Computed values

Ti-Ir-Co-Pt compound TiIrCoPt in F-43m, no. 216
functional: r²SCAN+rVV10
density of states N(E) averaged over approximately EF ± 0.2 eV: 0.882 states/eV per atom
avg. Fermi velocity vF: 2.774 10⁵ m/s
spin polarization near the Fermi level: -57.04 %
largest local spin magnetic moment μ_spin: 1.882 μB